First-principles data

Sc2Pt2Sn (space group C2/c), 119Sn Mössbauer parameters by r2SCAN meta-GGA -> δIS (Sn, rel. to CaSnO3 or SnO2) 1.57 mm/s, quadrupole splitting ΔEQ of Sn 0.22 mm/s, main component Vzz of the EFG tensor at Sn -2.68 ×10²¹ V/m², electric field gradient asymmetry η at the tin nucleus 0.06
La6Pt4Sn (space group Cmcm), 119Sn Mössbauer spectrum by r2SCAN meta-GGA -> δIS (Sn, rel. to CaSnO3 or SnO2) 1.95 mm/s, quadrupole splitting ΔEQ of Sn 0.68 mm/s, main component Vzz of the EFG tensor at Sn -8.07 ×10²¹ V/m², electric field gradient asymmetry η at the tin nucleus 0.25
Rb2SnO2 (space group P2_12_12_1), 119Sn Mössbauer parameters by r2SCAN meta-GGA -> δIS (Sn, rel. to CaSnO3 or SnO2) 1.88 mm/s, quadrupole splitting ΔEQ of Sn 2.01 mm/s, main component Vzz of the EFG tensor at Sn -23.7 ×10²¹ V/m², electric field gradient asymmetry η at the tin nucleus 0.40
K2ThSnTe4 (space group P2/m), 119Sn Mössbauer parameters by r2SCAN+rVV10 -> δIS (Sn, rel. to CaSnO3 or SnO2) 3.74 mm/s, quadrupole splitting ΔEQ of Sn -0.28 mm/s, main component Vzz of the EFG tensor at Sn 3.43 ×10²¹ V/m², electric field gradient asymmetry η at the tin nucleus 0.01